DFT results

Q: What does r²SCAN, from the optical spectrum give for SrCu3O4 in Pmmm?
A: The intraband plasma energy ħω_p is 4.41 eV.

Q: What does r²SCAN+rVV10, from the optical spectrum give for LuTe2 in Immm?
A: The intraband plasma energy ħω_p is 3.91 eV.

Task: estimate the r²SCAN, from the optical spectrum result for trigonal Zr₂CBr₂ in P3̄m1.
Answer: intraband plasma energy ħω_p 2.24 eV

Task: estimate the r²SCAN, from the optical spectrum result for Heusler Pd₂HfIn.
Answer: intraband plasma energy ħω_p 4.59 eV